[r2SCAN+rVV10] RbGdHgS₃ (rubidium gadolinium mercury sulfide) [Cmcm, No. 63]: electrons per atom (filled shells, Rb 4p) = 6.0, band centre from the valence band top (filled shells, Rb 4p) = -10.20 eV, electrons per atom (filled shells, Gd 5d) = 1.9, electrons per atom (filled shells, Gd 4f) = 7.1, band centre from the valence band top (filled shells, Gd 4f) = -4.06 eV, electrons per atom (filled shells, Hg 5d) = 9.9
[r²SCAN] In-Sn-Bi compound In₁₂Sn₆Bi [R3̄m, No. 166], Mössbauer signal from 119Sn nuclei: isomer shift against CaSnO3 or SnO2 (Sn) = 2.69 mm/s, quadrupole splitting (Sn) = 0.34 mm/s, field gradient Vzz (Sn) = -3.66 ×10²¹ V/m², field gradient's asymmetry (Sn) = 0.93
[r2SCAN+rVV10] SrLa₄Se₅ (strontium lanthanum selenide) [I4/mmm, No. 139]: permittivity at 633 nm (ε1) = 0.07, permittivity at 633 nm (ε2) = 2.4
[r²SCAN] Y(SeO₃)Br [Pnma, No. 62]: electron mass (along b) = 1.1 m_e, electron mass (along c) = 13 m_e, electron mass (along a) = 18 m_e
[r²SCAN] W-Cr-Pt compound WCrPt₆ [P4/mmm, No. 123]: wavelength (dip in reflectance) = 600 nm, reflectance (dip in reflectance) = 59 %
[HSE] RbSrPO₄ [Pnma, No. 62]: calculated least direct gap = 7.05 eV, calculated band gap with spin-orbit coupling = 7.05 eV
[r²SCAN] Sc-Hf-Zr compound ScHfZr₆ [Amm2, No. 38]: formation energy = 0.00 eV per atom
[r²SCAN] Cs2SeF6 [P-3m1]: mean Bader charge (Cs) = 0.94 e, mean Bader charge (Se) = 2.31 e, mean Bader charge (F) = -0.70 e
[r²SCAN] CaB5O7F3 [Cmc21]: mean Bader charge (Ca) = 1.72 e, mean Bader charge (B) = 2.45 e, mean Bader charge (O) = -1.63 e, mean Bader charge (F) = -0.86 e
[r2SCAN+rVV10] TiV₂Te₆ (titanium vanadium telluride) [P1̄, No. 2] (remark: metallic, and in good metals electrons carry most of the heat): bulk over shear modulus = 1.98, longitudinal sound speed = 2.85 km/s, transverse sound speed = 1.57 km/s, mean sound speed = 1.75 km/s, Debye temperature = 173 K, minimum lattice thermal conductivity = 0.37 W/(m K)
[r²SCAN] Ca-In-Al compound CaInAl [Pnma, No. 62]: mean Bader charge (Ca) = 1.34 e, mean Bader charge (In) = -1.40 e, mean Bader charge (Al) = 0.06 e
[r2SCAN+rVV10] Sr₄P₂O [P2₁/m, No. 11]: calculated band gap = 0.75 eV
[r²SCAN] TlHSO₄ [P2₁/m, No. 11]: electron effective mass = 0.63 electron masses
[r²SCAN] Sr-Ag-In compound Sr₂Ag₁₂In₅ [R3̄m, No. 166]: interband ε2 (3 eV) = 6.8, interband ε2 (5 eV) = 4.0
[r²SCAN] Co₃Te₈ (cobalt telluride) [R3̄, No. 148]: states at the Fermi level = 0.18 per eV per atom
[r²SCAN] Y-Au-Zn-Al compound YAu₄Zn₂Al [R3̄m, No. 166]: states at the Fermi level per eV per atom of its element (Y 4d) = 0.75, states at the Fermi level per eV per atom of its element (Au 5d) = 0.071, states at the Fermi level per eV per atom of its element (Zn 3d) = 0.006, states at the Fermi level per eV per atom of its element (Al 3p) = 0.37